crystal; symmetry; method; lowest Γ-point phonon frequency excluding acoustic modes (imaginary reported as negative) [cm^-1]; e-ph resistivity at 300 K (I ∥ ab) [μΩ·cm]; ρ_c (phonon-limited, 300 K) [μΩ·cm]; electron-phonon coupling parameter; mean free path l_e of conduction electrons at 300 K [nm]
NiRuAl2; P4/mmm; DFT (PBEsol); 166.9; 8.915; 9.003; 0.199; 16.63